First-principles data

[DFT (r2SCAN)] W2Be17 (R-3m): mean ε2 over 800–2500 nm (interband only, no Drude term) = 41
[r2SCAN+rVV10] Sr2InAlTe5 (Cmc21): electric field gradient V_zz at In = 2.82 ×10²¹ V/m², EFG asymmetry parameter η at the In site = 0.33, magnitude of the In quadrupole coupling constant = 52.7 MHz, highest In NQR frequency = 8.70 MHz, electric field gradient V_zz at Al = -0.69 ×10²¹ V/m², EFG asymmetry parameter η at the Al site = 0.88
[DFT (r2SCAN)] Ca2YPt9 (R-3m): Re(ε) at 633 nm = -9.3, imaginary part of the dielectric constant at a wavelength of 633 nm = 22
[DFT (r2SCAN)] CrMn2Zn (Fm-3m): Fermi-level DOS projected onto Cr 3d orbitals (per eV per Cr atom) = 0.47, Fermi-level DOS projected onto Mn 3d orbitals (per eV per Mn atom) = 0.32, Fermi-level DOS projected onto Zn 3d orbitals (per eV per Zn atom) = 0.012